Task: estimate the r2SCAN+SOC result for orthorhombic La-Cu-Au compound LaCu₂Au in Cmcm.
Answer: density of states within about 0.4 eV of the Fermi energy 0.515 states/eV per atom and E_mix (ref. LaAu₃ and LaCu₃, both P63/mmc) -43.48 meV per atom

Q: What does PBEsol give for tetragonal Nb-Zn-Sn compound Nb₁₄ZnSn in P4/mmm?
A: The density of states within about 0.4 eV of the Fermi energy is 1.035 states/eV per atom.

Q: What does r2SCAN give for a neutral Sn vacancy in La2SnGe2 in P4/mbm (30-atom cell)?
A: The density of states within about 0.4 eV of the Fermi energy is 0.422 states/eV per atom.

Q: What does r2SCAN+D3(BJ) give for cubic strontium phosphide (Sr₂P) in Fd3̄m?
A: The density of states within about 0.4 eV of the Fermi energy is 0.433 states/eV per atom.

Task: estimate the rVV10 result for monoclinic lanthanum diiodide (LaI₂) in Cm.
Answer: density of states within about 0.4 eV of the Fermi energy 0.859 states/eV per atom

Q: What does PBEsol give for a Ca dopant on a vanadium site in D022 vanadium trialuminide (1 in 9)?
A: The density of states within about 0.4 eV of the Fermi energy is 0.347 states/eV per atom.

Q: What does r2SCAN give for RuCo5Cu2 in Immm?
A: The density of states within about 0.4 eV of the Fermi energy is 0.778 states/eV per atom, the near-E_F spin polarization is -52.27 % and the largest local spin magnetic moment μ_spin is 1.968 Bohr magnetons.

Task: estimate the r2SCAN result for orthorhombic Al-Co-Cu compound Al₂CoCu₂ in Fmmm.
Answer: density of states within about 0.4 eV of the Fermi energy 0.269 states/eV per atom, near-E_F spin polarization 18.87 % and largest local spin magnetic moment μ_spin 0.784 Bohr magnetons

Q: What does HSE06 give for InCu5Ga2 in I4/mmm?
A: The density of states within about 0.4 eV of the Fermi energy is 0.185 states/eV per atom.

Task: estimate the MS-PBEl result for TaRu3Al2 in P4/mmm.
Answer: density of states within about 0.4 eV of the Fermi energy 0.390 states/eV per atom

Q: What does HSE06 give for a Ti dopant on a Ni site in B20 nickel monosilicide (1 in 16) (remark: doubtful: the average over energy may be far from the value at the Fermi level itself, and can even change the other way)?
A: The density of states within about 0.4 eV of the Fermi energy is 0.211 states/eV per atom.

Q: What does PBEsol give for a Sc dopant on a Ti site in tetragonal Ti-Nb-Al compound Ti₂NbAl₉ in I4/mmm (1 in 8) (remark: doubtful: it relaxed to a cell whose proportions differ from the given one's by over 8%)?
A: The density of states within about 0.4 eV of the Fermi energy is 0.374 states/eV per atom.

Q: What does LDA give for hexagonal Mg-Ti compound MgTi₅ in P6̄m2?
A: The density of states within about 0.4 eV of the Fermi energy is 1.296 states/eV per atom.

Q: What does HISS give for tetragonal Ba-Sr-Pd compound BaSr₃Pd in I4mm?
A: The density of states within about 0.4 eV of the Fermi energy is 0.651 states/eV per atom.

Q: What does HISS give for cubic Ta-Mo compound Ta₃Mo₅ in Im3̄m?
A: The density of states within about 0.4 eV of the Fermi energy is 0.464 states/eV per atom.

Q: What does HSE06 give for hexagonal niobium zinc tin carbide (Nb₄ZnSnC₂) in P6̄m2?
A: The density of states within about 0.4 eV of the Fermi energy is 0.384 states/eV per atom.